Computed values

Compound & Case & Method & Remark & Result \\
\hline
amorphous oxide with a metal composition of In:Ga:Zn = 4:2:3 & In atom (bonded to 4 O; 2.71 Å from the defect) at interstitial H (charge +1; as a hydroxyl; nearest metals Zn at 2.4 Å, In at 2.5 Å, Zn at 2.6 Å, In at 2.7 Å and Ga at 3.0 Å) & HSE06 on r2SCAN geometries & such values missed their lab check, which had only other elements; a learned potential made the glass; the sign means little, as η is near 1 & ¹¹⁵In C_Q -242 MHz \\
amorphous oxide with a metal composition of In:Ga:Zn = 1:2:1 & In atom (bonded to 5 O; 3.42 Å from the defect) at an O vacancy (charge 0; the missing O was bonded to 1 In and 2 Ga; nearest metals In at 1.6 Å, Ga at 1.7 Å, Ga at 2.9 Å, In at 3.1 Å and Zn at 3.4 Å) & r2SCAN & such values missed their lab check, which had only other elements; a learned potential made the glass; includes a lasting rearrangement of the glass & ¹¹⁵In C_Q 199 MHz; η (EFG) 0.24 \\
non-crystalline In$_{2}$O$_{3}$ & In atom (bonded to 5 O at 2.03 to 2.40 Å), defect-free, melt-quenched sample 4 & r2SCAN & such values missed their lab check, which had only other elements; a learned potential made the glass; the sign means little, as η is near 1 & ¹¹⁵In C_Q -309 MHz; η (EFG) 0.92 \\
non-crystalline InGaZnO$_{4}$ & In atom (bonded to 4 O and 1 H; to 5 O without the defect; 2.00 Å from the defect) at interstitial H (charge -1; as H on metal; nearest metals Ga at 1.8 Å, In at 2.0 Å, Zn at 2.3 Å, Ga at 2.9 Å and In at 3.2 Å) & r2SCAN & such values missed their lab check, which had only other elements; a learned potential made the glass; usually not the lowest form at this charge; includes a lasting rearrangement of the glass & ¹¹⁵In C_Q 286 MHz; η (EFG) 0.86 \\
amorphous oxide with a metal composition of In:Ga:Zn = 2:1:1 & In atom (bonded to 6 O; 2.95 Å from the defect) at interstitial H (charge -1; as a hydroxyl; nearest metals In at 2.6 Å, In at 2.6 Å, Ga at 2.6 Å, In at 3.0 Å and In at 3.1 Å) & LAK on r2SCAN geometries & such values missed their lab check, which had only other elements; a learned potential made the glass; it may ionize in a larger cell; metals trap two of the electrons, and in HSE06 such forms are almost never as stable as charge +1; includes a lasting rearrangement of the glass & ¹¹⁵In C_Q -188 MHz \\
amorphous oxide with a metal composition of In:Ga:Zn = 5:1:3 & In atom (bonded to 5 O; 2.94 Å from the defect) at an O vacancy (charge +2; the missing O was bonded to 3 In; nearest metals In at 2.3 Å, In at 2.6 Å, In at 2.6 Å, Zn at 2.9 Å and In at 2.9 Å) & r2SCAN & such values missed their lab check, which had only other elements; a learned potential made the glass & ¹¹⁵In C_Q 261 MHz; η (EFG) 0.32 \\
a-InGaO (In:Ga = 3:1) & In atom (bonded to 6 O; 3.78 Å from the defect) at an O vacancy (charge +2; the missing O was bonded to 2 In and 2 Ga; nearest metals In at 2.2 Å, Ga at 2.4 Å, In at 2.5 Å, Ga at 2.6 Å and Ga at 3.4 Å) & HSE06 on r2SCAN geometries & such values missed their lab check, which had only other elements; a learned potential made the glass; includes a lasting rearrangement of the glass & ¹¹⁵In C_Q 175 MHz \\
amorphous oxide with a metal composition of In:Ga:Zn = 3:1:2 & In atom (bonded to 6 O; 3.41 Å from the defect) at an O vacancy (charge 0; the missing O was bonded to 3 In and 1 Zn; nearest metals Zn at 1.5 Å, In at 2.0 Å, In at 2.4 Å, In at 2.7 Å and In at 3.4 Å) & LAK on r2SCAN geometries & such values missed their lab check, which had only other elements; a learned potential made the glass; includes a lasting rearrangement of the glass & ¹¹⁵In C_Q 163 MHz \\
a-InZnO (In:Zn = 5:1) & In atom (bonded to 5 O at 2.11 to 2.17 Å), defect-free, melt-quenched sample 2 & r2SCAN & such values missed their lab check, which had only other elements; a learned potential made the glass & ¹¹⁵In C_Q -166 MHz; η (EFG) 0.82 \\
amorphous oxide with a metal composition of In:Ga:Zn = 5:1:6 & In atom (bonded to 5 O; 3.61 Å from the defect) at an O vacancy holding one H (charge +1; as H on metal; the missing O was bonded to 1 In and 3 Zn; nearest metals Zn at 1.8 Å, In at 2.1 Å, Zn at 2.4 Å, Zn at 2.4 Å and In at 3.6 Å) & r2SCAN & such values missed their lab check, which had only other elements; a learned potential made the glass & ¹¹⁵In C_Q -85 MHz; η (EFG) 0.47 \\
a-InGaO (In:Ga = 1:1) & In atom (with a share of the trapped electrons; neighbours O at 2.14, 2.16, 2.30, 2.31 and 2.38 Å; nearest metal In at 3.02 Å; 3.11 Å from the defect) at interstitial H (charge -1; as a hydroxyl; nearest metals Ga at 2.4 Å, Ga at 2.4 Å, Ga at 2.6 Å, In at 2.9 Å and In at 3.1 Å) & LAK on r2SCAN geometries & such values missed their lab check, which had only other elements; a learned potential made the glass; it may ionize in a larger cell; metals trap two of the electrons, and in HSE06 such forms are almost never as stable as charge +1; includes a lasting rearrangement of the glass & ¹¹⁵In C_Q -225 MHz; η (EFG) 0.55 \\
a-InZnO (In:Zn = 1:1) & In atom (bonded to 6 O; 3.63 Å from the defect) at interstitial H (charge -1; as H on metal; nearest metals Zn at 1.6 Å, Zn at 1.8 Å, In at 2.6 Å, In at 2.8 Å and Zn at 3.2 Å) & HSE06 on r2SCAN geometries & such values missed their lab check, which had only other elements; a learned potential made the glass; usually not the lowest form at this charge; includes a lasting rearrangement of the glass & ¹¹⁵In C_Q 235 MHz \\
amorphous oxide with a metal composition of In:Ga:Zn = 4:1:1 & In atom (bonded to 6 O; 2.87 Å from the defect) at interstitial H (charge +1; as a hydroxyl; nearest metals In at 2.7 Å, Ga at 2.7 Å, In at 2.7 Å, In at 2.8 Å and In at 2.9 Å) & r2SCAN & such values missed their lab check, which had only other elements; a learned potential made the glass & ¹¹⁵In C_Q 167 MHz; η (EFG) 0.40 \\
a-InZnO (In:Zn = 1:3) & In atom (bonded to 6 O; 2.62 Å from the defect) at interstitial H (charge +1; as a hydroxyl; nearest metals Zn at 2.3 Å, Zn at 2.3 Å, Zn at 2.5 Å, Zn at 2.5 Å and In at 2.6 Å) & r2SCAN & such values missed their lab check, which had only other elements; a learned potential made the glass & ¹¹⁵In C_Q 134 MHz; η (EFG) 0.70 \\
amorphous oxide with a metal composition of In:Ga:Zn = 3:1:1 & In atom (bonded to 5 O; 3.46 Å from the defect) at an O vacancy holding two H (charge 0; as two H on metals; the missing O was bonded to 3 In; nearest metals In at 2.0 Å, In at 2.2 Å, In at 2.5 Å, Zn at 2.6 Å and In at 3.6 Å) & HSE06 on r2SCAN geometries & such values missed their lab check, which had only other elements; a learned potential made the glass & ¹¹⁵In C_Q -331 MHz \\
amorphous oxide with a metal composition of In:Ga:Zn = 10:1:1 & In atom (bonded to 6 O at 2.12 to 2.33 Å), defect-free, melt-quenched sample 3 & r2SCAN with semicore states & such values missed their lab check, which had only other elements; a learned potential made the glass & ¹¹⁵In C_Q 177 MHz \\
amorphous oxide with a metal composition of In:Ga:Zn = 2:2:1 & In atom (bonded to 5 O; 2.99 Å from the defect) at interstitial H (charge +1; as a hydroxyl; nearest metals In at 2.6 Å, In at 2.8 Å, In at 2.9 Å, In at 3.0 Å and Ga at 3.1 Å) & HSE06 on r2SCAN geometries & such values missed their lab check, which had only other elements; a learned potential made the glass & ¹¹⁵In C_Q -353 MHz \\
amorphous In-Ga-Zn oxide (In:Ga:Zn = 3:2:1) & In atom (bonded to 5 O; 2.63 Å from the defect) at an O vacancy (charge +2; the missing O was bonded to 4 In; nearest metals In at 2.4 Å, In at 2.6 Å, In at 2.6 Å, In at 2.7 Å and Ga at 3.8 Å) & LAK on r2SCAN geometries & such values missed their lab check, which had only other elements; a learned potential made the glass & ¹¹⁵In C_Q -332 MHz \\
amorphous In-Ga-Zn oxide (In:Ga:Zn = 1:3:2) & In atom (bonded to 5 O; 2.77 Å from the defect) at interstitial H (charge -1; as a hydroxyl; nearest metals Zn at 2.3 Å, Ga at 2.4 Å, Ga at 2.4 Å, In at 2.8 Å and In at 3.2 Å) & r2SCAN & such values missed their lab check, which had only other elements; a learned potential made the glass; metals trap two of the electrons, and in HSE06 such forms are almost never as stable as charge +1; includes a lasting rearrangement of the glass & ¹¹⁵In C_Q 163 MHz; η (EFG) 0.36 \\
amorphous In-Ga-Zn oxide (In:Ga:Zn = 2:1:2) & In atom (bonded to 5 O; 3.95 Å from the defect) at an O vacancy (charge +2; the missing O was bonded to 2 In and 1 Zn; nearest metals In at 2.3 Å, In at 2.4 Å, Zn at 2.8 Å, In at 2.8 Å and In at 3.1 Å) & HSE06 on r2SCAN geometries & such values missed their lab check, which had only other elements; a learned potential made the glass & ¹¹⁵In C_Q -195 MHz \\
amorphous oxide with a metal composition of In:Ga:Zn = 1:4:1 & In atom (bonded to 6 O at 2.08 to 2.25 Å), defect-free, melt-quenched sample 2 & HSE06 on r2SCAN geometries & such values missed their lab check, which had only other elements; a learned potential made the glass & ¹¹⁵In C_Q 163 MHz \\